| Formula | Symmetry | Functional | Remark | Formation energy from the elements [eV atom⁻¹] |
|---|---|---|---|---|
| Ni2GaSi | P4/mmm | HSE06 hybrid DFT | doubtful: it includes the strain energy of another functional's geometry | -0.45 |
| tetragonal Pt₂CuZn | P4/mmm | DFT (PBEsol) | - | -0.36 |
| trigonal MgBe₄CdTe₆ | P3 | optPBE-vdW | - | -0.44 |
| WRu3 | Pmm2 | HSE06 hybrid DFT | doubtful: it includes the strain energy of another functional's geometry | -0.02 |
| tetragonal NiPdZn₂As₂ | P-4m2 | HSE06 hybrid DFT | - | -0.36 |
| rhombohedral Ba₂ZnCuAl₆ | R-3m | r2SCAN meta-GGA | - | -0.12 |
| monoclinic Ca₂Ga₂Al₂Se₇S | Pm | DFT (PBEsol) | - | -1.04 |
| rhombohedral Ti₂Pd₂GeSi | R3m | WC | - | -0.66 |
| rhombohedral LaNiAl₄Ge₂ | R-3m | HSE06 hybrid DFT | - | -0.58 |
| chalcopyrite MgSiP2 | I-42d | GAM | - | -0.21 |
| tetragonal Ag₂Pd₂SnSb | P4mm | MACE-MPA-0 (machine-learned potential) | - | -0.24 |
| monoclinic InGa₃As₄ | Pm | PET-OMAD-S (machine-learned potential) | - | -0.26 |